Computed values

HSE06+BSE predicts that Al4CO4 (Cmc2_1, orthorhombic) (+2.25% uniaxial strain along [001], other dimensions held) has an index of refraction n at a wavelength of 589 nm accounting for electron-hole attraction of 1.915. Experimentally, unstrained Al4CO4 (orthorhombic) has a refractive index of 1.985 (at 589 nm, least principal value). r²SCAN predicts that In3P2As (Imm2, orthorhombic) has a compression modulus of 64 GPa. r²SCAN+SOC predicts that ZrW2Si2 (P4/mbm, tetragonal) has a formation energy per atom of -0.2 eV/atom. MN15-L predicts that AcInS2 (P21/m) (remark: doubtful) has an electron band mass of 0.60 m_e. PET-OMAD-S (machine-learned potential) gives RbAlSe2 (I4/mcm, tetragonal) a V/N of 27 A^3/atom. r²SCAN+D3(BJ)-ATM predicts that NaAgLiRhH6 (P3m1, trigonal) has an electron band mass of 0.53 m_e. PET-MAD-S 1.6 (machine-learned potential) gives Pd7Au (Fm-3m, cubic) (remark: without LO-TO splitting) a highest phonon wavenumber at q = 0 (without LO–TO splitting) of 209 1/cm. optB88-vdW predicts that CuIr3 (Cmmm, orthorhombic) (+2.4% uniaxial strain along [100], other dimensions held) has a D(E) averaged from about 0.2 eV below to about 0.2 eV above EF of 1.635 states/eV per atom, an average electron speed at the Fermi level of 2.986 10⁵ m/s, a strain energy of 10.70 meV/atom and a longitudinal stress in uniaxial tension (+) or compression (−) of 9.585 GPa. PBEsol+D3(BJ) predicts that SbN2Se2 (C2/m, monoclinic) has a V/N of 24 A^3/atom. PBEsol predicts that AgIn2AsS2 (I-4m2, tetragonal) (at 2 GPa) has a lowest zone-center optical phonon frequency (negative if imaginary) of 32.09 1/cm. rVV10 predicts that Sn7Ge3Si2 (P3m1, trigonal) (remark: doubtful: it includes the strain energy of another functional's geometry) has a formation energy per atom of 0.1 eV/atom. PBEsol gives Sn2Ge3Se2Te3 (Cm, monoclinic) a V/N of 27 A^3/atom. GFN1-xTB (tight binding) predicts that Al7P5As2 (R3m, rhombohedral) has a V/N of 21 A^3/atom. r²SCAN+SOC predicts that Ti2Ru3PtAl2 (P4/mmm, tetragonal) has a formation energy per atom of -0.9 eV/atom. PBEsol gives Al3NPAs (P3m1, trigonal) (+1% uniaxial strain along [1-100]) a V/N of 18 A^3/atom. rVV10 gives HfZr3S3Se5 (P3m1) a formation energy per atom of -1.5 eV/atom.